First-principles data

## TaMo2 in P4/mmm, (110) surface, 6.7 Å film
WC results
DOS within ~0.2 eV of E$_{F}$: 1.180 states/eV per atom

## tetragonal CaNi$_{4}$Sn$_{6}$(001) surface in I$\bar{4}$2m, 9.4 Å film
GAM results
DOS within ~0.2 eV of E$_{F}$: 0.567 states/eV per atom